{"formula": "Al2InGa5As7Sb", "sg": "Pm", "case": "-1% uniaxial strain along [001]", "xc": "r2SCAN meta-GGA", "length of lattice vector a [Å]": 7.099, "length of lattice vector b [Å]": 4.093, "lattice constant c [Å]": 13.48, "theoretical density [g/cm³]": 5.011, "⟨d_NN⟩ [Å]": 2.471, "min. Ga–1NN distance [Å]": 2.424}
{"formula": "Tl2AlF6 (thallium aluminum fluoride)", "sg": "C2/m", "xc": "DFT-LDA", "density of states within about 0.2 eV of the Fermi energy [states/eV per atom]": 0.344}
{"formula": "Ni5Cu", "sg": "P-6m2", "case": "+1.5% biaxial strain in the (0001) plane", "xc": "MEAM (force field)", "strain energy [meV atom⁻¹]": 5.834, "mean in-plane stress (negative in compression) [GPa]": 5.395}
{"formula": "Cs3NbO4 (cesium niobium oxide)", "sg": "Imm2", "case": "(001) plane strained biaxially by +1.5%", "xc": "vdW-DF", "cell volume per atom [A^3/atom]": 28.1}